Simulation summary

crystal  case  theory  remark  result
hydrogen interstitial (H_i) in a-In-Ga-Zn-O with In:Ga:Zn = 1:3:6  model 6 (154 atoms/cell)  r2SCAN + transition-state theory  a learned potential made the glass; the activation energy is too high, to judge by measurements  log10 of the defect's diffusivity in cm²/s (charge +1, at 100 °C) -13.5; log10 of the defect's diffusivity in cm²/s (charge +1, at 200 °C) -10.9; log10 of the defect's diffusivity in cm²/s (charge +1, at 300 °C) -9.3; log10 of the defect's diffusivity in cm²/s (charge +1, at 400 °C) -8.2
hydrogen interstitial (H_i) in a-In-Ga-Zn-O with In:Ga:Zn = 4:1:1  model 6 (174 atoms/cell)  r2SCAN + transition-state theory  a learned potential made the glass; the activation energy is too high, to judge by measurements  log10 of the defect's diffusivity in cm²/s (charge +1, at 100 °C) -19.2; log10 of the defect's diffusivity in cm²/s (charge +1, at 200 °C) -15.2; log10 of the defect's diffusivity in cm²/s (charge +1, at 300 °C) -12.7; log10 of the defect's diffusivity in cm²/s (charge +1, at 400 °C) -10.9
hydrogen interstitial (H_i) in a-In-Ga-Zn-O with In:Ga:Zn = 1:4:1  model 7 (174 atoms/cell)  HSE06 + transition-state theory with r2SCAN prefactors  a learned potential made the glass; the activation energy is too high, to judge by measurements  log10 of the defect's diffusivity in cm²/s (charge +1, at 100 °C) -18.7; log10 of the defect's diffusivity in cm²/s (charge +1, at 200 °C) -15.2; log10 of the defect's diffusivity in cm²/s (charge +1, at 300 °C) -12.9; log10 of the defect's diffusivity in cm²/s (charge +1, at 400 °C) -11.3
hydrogen interstitial (H_i) in a-In-Ga-Zn-O with In:Ga:Zn = 1:3:2  model 1 (168 atoms/cell)  HSE06 + transition-state theory with r2SCAN prefactors  a learned potential made the glass; the activation energy is too high, to judge by measurements  log10 of the defect's diffusivity in cm²/s (charge +1, at 100 °C) -19.8; log10 of the defect's diffusivity in cm²/s (charge +1, at 200 °C) -15.8; log10 of the defect's diffusivity in cm²/s (charge +1, at 300 °C) -13.2; log10 of the defect's diffusivity in cm²/s (charge +1, at 400 °C) -11.4
an O vacancy in amorphous In-Ga-Zn oxide (In:Ga:Zn = 3:1:1)  168-atom sample no. 4  r2SCAN + transition-state theory  a learned potential made the glass; not checked against measurements; the highest saddle's energy is only estimated  log10 of the defect's diffusivity in cm²/s (at 100 °C, Fermi level at the conduction band minimum, with trapping at charge 0) -19.6; log10 of the defect's diffusivity in cm²/s (at 200 °C, Fermi level at the conduction band minimum, with trapping at charge 0) -16.1; log10 of the defect's diffusivity in cm²/s (at 300 °C, Fermi level at the conduction band minimum, with trapping at charge 0) -13.7; log10 of the defect's diffusivity in cm²/s (at 400 °C, Fermi level at the conduction band minimum, with trapping at charge 0) -12.1
H_i in a-Ga-Zn-O (Ga:Zn = 2:1)  model 5 (168 atoms/cell)  r2SCAN + transition-state theory  a learned potential made the glass; the activation energy is too high, to judge by measurements  log10 of the defect's diffusivity in cm²/s (at 100 °C, Fermi level at the conduction band minimum, with trapping at charge -1) -18.7; log10 of the defect's diffusivity in cm²/s (at 200 °C, Fermi level at the conduction band minimum, with trapping at charge -1) -15.0; log10 of the defect's diffusivity in cm²/s (at 300 °C, Fermi level at the conduction band minimum, with trapping at charge -1) -12.7; log10 of the defect's diffusivity in cm²/s (at 400 °C, Fermi level at the conduction band minimum, with trapping at charge -1) -11.0
H_i in a-In-Zn-O (In:Zn = 5:1)  mean over samples  HSE06 + transition-state theory with r2SCAN prefactors  a learned potential made the glass; the activation energy is too high, to judge by measurements  log10 of the defect's diffusivity in cm²/s (charge +1, at 100 °C) -17.3; log10 of the defect's diffusivity in cm²/s (charge +1, at 200 °C) -14.0; log10 of the defect's diffusivity in cm²/s (charge +1, at 300 °C) -11.8; log10 of the defect's diffusivity in cm²/s (charge +1, at 400 °C) -10.3
interstitial H in amorphous In-Ga-Zn oxide (In:Ga:Zn = 2:1:3)  162-atom sample no. 3  HSE06 + transition-state theory with r2SCAN prefactors  a learned potential made the glass; the activation energy is too high, to judge by measurements  log10 of the defect's diffusivity in cm²/s (charge +1, at 100 °C) -17.4; log10 of the defect's diffusivity in cm²/s (charge +1, at 200 °C) -14.0; log10 of the defect's diffusivity in cm²/s (charge +1, at 300 °C) -11.8; log10 of the defect's diffusivity in cm²/s (charge +1, at 400 °C) -10.2
hydrogen interstitial (H_i) in a-In-Ga-Zn-O with In:Ga:Zn = 2:2:1  model 8 (168 atoms/cell)  r2SCAN + transition-state theory  a learned potential made the glass; the activation energy is too high, to judge by measurements  log10 of the defect's diffusivity in cm²/s (charge +1, at 100 °C) -17.9; log10 of the defect's diffusivity in cm²/s (charge +1, at 200 °C) -14.3; log10 of the defect's diffusivity in cm²/s (charge +1, at 300 °C) -12.0; log10 of the defect's diffusivity in cm²/s (charge +1, at 400 °C) -10.3
H_i in a-In-Zn-O (In:Zn = 1:3)  model 6 (153 atoms/cell)  HSE06 + transition-state theory with r2SCAN prefactors  a learned potential made the glass; the activation energy is too high, to judge by measurements  log10 of the defect's diffusivity in cm²/s (charge +1, at 100 °C) -21.9; log10 of the defect's diffusivity in cm²/s (charge +1, at 200 °C) -17.5; log10 of the defect's diffusivity in cm²/s (charge +1, at 300 °C) -14.7; log10 of the defect's diffusivity in cm²/s (charge +1, at 400 °C) -12.8
hydrogen interstitial (H_i) in a-In-Ga-Zn-O with In:Ga:Zn = 1:1:4  model 4 (156 atoms/cell)  HISS + transition-state theory with r2SCAN prefactors  a learned potential made the glass; the activation energy is too high, to judge by measurements  log10 of the defect's diffusivity in cm²/s (at 100 °C, Fermi level at the conduction band minimum, with trapping at charge -1) -28.3; log10 of the defect's diffusivity in cm²/s (at 200 °C, Fermi level at the conduction band minimum, with trapping at charge -1) -22.6; log10 of the defect's diffusivity in cm²/s (at 300 °C, Fermi level at the conduction band minimum, with trapping at charge -1) -18.7; log10 of the defect's diffusivity in cm²/s (at 400 °C, Fermi level at the conduction band minimum, with trapping at charge -1) -16.1
interstitial H in amorphous In-Zn oxide (In:Zn = 1:1)  162-atom sample no. 7  r2SCAN + transition-state theory  a learned potential made the glass; the activation energy is too high, to judge by measurements  log10 of the defect's diffusivity in cm²/s (charge +1, at 100 °C) -16.7; log10 of the defect's diffusivity in cm²/s (charge +1, at 200 °C) -13.4; log10 of the defect's diffusivity in cm²/s (charge +1, at 300 °C) -11.3; log10 of the defect's diffusivity in cm²/s (charge +1, at 400 °C) -9.9
hydrogen interstitial (H_i) in a-In-Ga-Zn-O with In:Ga:Zn = 1:2:1  mean over samples  HSE06 + transition-state theory with r2SCAN prefactors  a learned potential made the glass; the activation energy is too high, to judge by measurements  log10 of the defect's diffusivity in cm²/s (at 100 °C, Fermi level at the conduction band minimum, with trapping at charge -1) -19.0; log10 of the defect's diffusivity in cm²/s (at 200 °C, Fermi level at the conduction band minimum, with trapping at charge -1) -15.3; log10 of the defect's diffusivity in cm²/s (at 300 °C, Fermi level at the conduction band minimum, with trapping at charge -1) -12.9; log10 of the defect's diffusivity in cm²/s (at 400 °C, Fermi level at the conduction band minimum, with trapping at charge -1) -11.2
interstitial hydrogen in amorphous InGaZnO4 quenched at 270 K/ps  model 4 (168 atoms/cell)  r2SCAN + transition-state theory  a learned potential made the glass; the activation energy is too high, to judge by measurements  log10 of the defect's diffusivity in cm²/s (charge +1, at 100 °C) -19.9; log10 of the defect's diffusivity in cm²/s (charge +1, at 200 °C) -16.1; log10 of the defect's diffusivity in cm²/s (charge +1, at 300 °C) -13.6; log10 of the defect's diffusivity in cm²/s (charge +1, at 400 °C) -11.9
H_i in a-In-Ga-O (In:Ga = 1:2)  model 2 (180 atoms/cell)  DD-PBE0 + transition-state theory with r2SCAN prefactors  a learned potential made the glass; the activation energy is too high, to judge by measurements  log10 of the defect's diffusivity in cm²/s (at 100 °C, Fermi level at the conduction band minimum, with trapping at charge -1) -21.7; log10 of the defect's diffusivity in cm²/s (at 200 °C, Fermi level at the conduction band minimum, with trapping at charge -1) -17.2; log10 of the defect's diffusivity in cm²/s (at 300 °C, Fermi level at the conduction band minimum, with trapping at charge -1) -14.2; log10 of the defect's diffusivity in cm²/s (at 400 °C, Fermi level at the conduction band minimum, with trapping at charge -1) -12.1
hydrogen interstitial (H_i) in a-In-Ga-Zn-O with In:Ga:Zn = 4:2:3  model 6 (168 atoms/cell)  DD-PBE0 + transition-state theory with r2SCAN prefactors  a learned potential made the glass; the activation energy is too high, to judge by measurements  log10 of the defect's diffusivity in cm²/s (charge +1, at 100 °C) -17.0; log10 of the defect's diffusivity in cm²/s (charge +1, at 200 °C) -13.7; log10 of the defect's diffusivity in cm²/s (charge +1, at 300 °C) -11.5; log10 of the defect's diffusivity in cm²/s (charge +1, at 400 °C) -10.0